Computed values

α-cristobalite SiO2(101) slab with 4.9 single Si–OH groups per square nanometer of surface, reaction O-AlMe2* + iPrOH → O-AlMe(OiPr)* + CH4 (co-reactant's ligand exchange; following O-H* + AlMe3 → O-AlMe2* + CH4; the grafted Al is bonded to one O and one OH of the surface), slab area 1.63 nm² per cell
functional: HSE06-D3(BJ)//r2SCAN+rVV10 with a ωB97M-V cluster correction
remark: r2SCAN+rVV10 missed its lab check on barriers
transition-state energy above the adsorbed reactants: 1.04 eV
transition state energy ETS referenced to the non-interacting reactants: -0.02 eV
activation barrier for the reverse reaction, starting from the adsorbed products: 1.37 eV

otherwise clean InP(110) surface, reaction H* + H* → H2(g) (recombinative desorption) at two bonded surface atoms (In-H and P-H), periodic surface cell, 1.47 nm²
functional: RPBE//r2SCAN+rVV10
remark: r2SCAN+rVV10 missed its lab check on barriers; a higher saddle may lie on the way
Ea: 1.56 eV
Ea,rev (from adsorbed products): 1.52 eV

Ge(100)-(2×1), with one SH and one H on each dimer, and every SH on the same side of the row, reaction S-H* + Ti(NMe2)4 → S-Ti(NMe2)3* + HNMe2 (first ligand exchange), 1.28 nm² cell
functional: r2SCAN+rVV10
remark: this method missed its lab check on barriers; no saddle was found; the barrier from the intact adsorbed state is unknown
reaction barrier referenced to the starting point of the path: 0.00 eV
overall reaction barrier, maximum energy rise from any state to a subsequent state, including product desorption: 0.55 eV

hydrogen-terminated silicon (111) with one Si-H bond per top-layer atom, etch step (*Si)2SiI2 + HI(g) → (*Si)SiI3 + *SiH (HI breaking the Si-Si back bond; once the site has reacted with 1 HI), supercell cross-section 1.15 nm²
functional: RPBE//r2SCAN+rVV10
remark: r2SCAN+rVV10 missed its lab check on barriers; a higher saddle may lie on the way; other bonds change too
intrinsic activation barrier (referenced to the adsorbed reactants): 2.00 eV
transition state energy ETS referenced to the free reactants: 2.05 eV
backward barrier from a reaction intermediate: 1.04 eV
largest energy rise from any state to a later one on the reaction profile (overall barrier): 2.05 eV

β-Si3N4(0001) with 6.0 NH2 and 6.0 NH per nm², reaction N-H* + P(NMe2)3 → N-P(NMe2)2* + HNMe2 (first ligand exchange), 1.50 nm² cell
functional: rev-vdW-DF2//r2SCAN+rVV10
remark: r2SCAN+rVV10 missed its lab check on barriers
transition-state energy above the adsorbed reactants: 1.76 eV
transition state energy ETS referenced to the non-interacting reactants: 1.18 eV
activation barrier for the reverse reaction, starting from the adsorbed products: 1.97 eV
effective barrier with desorption included (largest climb from any state to a later one along the reaction path): 1.76 eV

hydroxylated α-Al2O3(0001) surface (15.3 bridging OH nm⁻²), reaction O-H* + O-AlBr2* → (O)2AlBr* + HBr (later ligand exchange; following O-H* + AlBr3 → O-AlBr2* + HBr; the grafted Al is bonded to one O and two OH of the surface), periodic surface cell, 1.37 nm²
functional: HSE06-D3(BJ)//r2SCAN+rVV10
remark: r2SCAN+rVV10 missed its lab check on barriers
Ea: 0.47 eV
reverse barrier relative to an intermediate state: 0.19 eV
overall reaction barrier, maximum energy rise from any state to a subsequent state, including product desorption: 0.87 eV

OH/H-terminated Si0.5Ge0.5(100) (OH on Si and H on Ge in each dimer, alternating sides of the row), etch step (*GeH)(*Si)2Si(OH) + HF(g) + H2O(g) → (*GeH)(*Si)SiF(OH) + *SiH + H2O(g) (HF breaking the Si-Si back bond, with H2O as the proton's relay), Si site with initial bond lengths Si–O 1.66 Å, Si–Si 2.35 and 2.36 Å, Si–Ge 2.47 Å, cleavage of the 2.35 Å bond, 1.22 nm² surface cell
functional: rev-vdW-DF2//r2SCAN+rVV10
remark: r2SCAN+rVV10 missed its lab check on barriers; one random arrangement of the alloy; other bonds change too
intrinsic activation barrier (referenced to the adsorbed reactants): 1.47 eV
transition state energy ETS referenced to the free reactants: 0.22 eV
Ea,rev (from adsorbed products): 1.29 eV
effective barrier (largest energy rise from an earlier to a later state along the pathway, including desorption): 1.47 eV

non-crystalline Si2N2O with functional groups at areal densities of 1.7 nm⁻² (NH2), 3.4 nm⁻² (OH) and 3.4 nm⁻² (NH), etch step (*NH)2(*O)Si(OH) + HF(g) + HF(g) → (*NH)2(*O)SiF + HF(g) + H2O(g) (HF replacing OH, with a second HF as the proton's relay), attack on the 1.62 Å bond of the Si with pre-reaction bonds to O (1.62, 1.66 Å) and N (1.70, 1.73 Å), in a cell of 1.18 nm²
functional: r2SCAN+rVV10
remark: this method missed its lab check on barriers; a higher saddle may lie on the way; its edge-sharing tetrahedra may be unusually reactive; one patch of a glass that a learned potential made; one site of one small amorphous model; the saddle covers only a later part of the step; the surface is metastable, as it has a lower form
intrinsic activation barrier (referenced to the adsorbed reactants): 1.57 eV
transition state energy ETS referenced to the free reactants: -0.22 eV